Simulation summary

Within r²SCAN+rVV10, a Ti atom (bonded to 4 O, and to 2 Si of the surface) of intact adsorbed Ti(OMe)4 on clean Si(100)-p(2×2) with buckled dimers (surface concentration Γ = 0.85 nm⁻²) is found to have a shortest Ti–O bond of 1.78 Å, a longest Ti–O bond length of 2.09 Å, a distance from Ti to the nearest surface Si atom of 2.91 Å, a longest Ti–Si bond length to the surface of 3.08 Å and a height above the topmost non-hydrogen atom of the adsorbate-free surface of 1.9 Å.
Within r²SCAN+rVV10, a surface Ti atom (bonded to 5 O, and to N of the adsorbate; 1.4 Å below the adsorbate-free surface's top heavy atom) beside reacted Hf(NMe2)4 (turned into C8H25HfN4 (with H from the slab, on O and Ti)) on anatase TiO₂(001) hydroxylated to 4.7 terminal OH groups/nm² (surface concentration Γ = 0.78 nm⁻²) (remark: the real surface's full reconstruction is left out; other products may be lower) is found to have a shortest Ti–O bond of 1.80 Å, a longest Ti–O bond length of 2.16 Å and a Ti–N bond length to the adsorbate of 2.17 Å.